Calculated properties

AM05 run on Ba3Sr3SnPb2Ge3 (C2, #5) (remark: doubtful: it includes the strain energy of another functional's geometry) finished: enthalpy of mixing ΔH_mix from the Amm2 end members BaSrSnGe and BaSrPbGe = 0.192 meV atom⁻¹